initially bare NiSi(010), in the setting Pnma, whose b is the shortest axis, after adsorbing 28.3 H per nm² (1.13 nm² cell) was studied in r2SCAN+rVV10 (remark: a rebuilt layer, which a real surface needn't reach; from a provisional projection; the starting surface has a lower form), where its average H–Ni ICOHP of added H bonded to 2 Ni equals -1.57 eV and its mean ICOBI per H–Ni bond, added H with 2 Ni neighbors equals 0.20. Ni(100) slab, initially bare, with H surface coverage of 1.0 atoms per square nanometre (surface area of 0.96 nm² per cell) was studied in r2SCAN+rVV10 (remark: from a provisional projection), where its average H–Ni ICOHP of added H bonded to 4 Ni equals -1.08 eV and its mean ICOBI per H–Ni bond, added H with 4 Ni neighbors equals 0.15. Within r2SCAN+rVV10, initially clean NiAl(110) after adsorption of 8.7 H atoms per nm² (surface area of 0.92 nm² per cell) (remark: from a provisional projection) is found to have a mean H-Ni ICOHP (added H bonded to 1 Al and 2 Ni) of -1.21 eV, a mean H-Ni bond order ICOBI (added H bonded to 1 Al and 2 Ni) of 0.16, a mean H-Al ICOHP (added H bonded to 1 Al and 2 Ni) of -2.31 eV and a mean H-Al bond order ICOBI (added H bonded to 1 Al and 2 Ni) of 0.32.